First-principles data

With PET-OMAD-S (machine-learned potential), we obtain for rhombohedral ordered Mg1.5Zn1.5La in R3m, #160 a cell volume per atom of 22 Å³ per atom.
Calculations on Y2TaNbO8 in C2 with SevenNet-0 (machine-learned potential) yield a cell volume per atom of 13 Å³ per atom.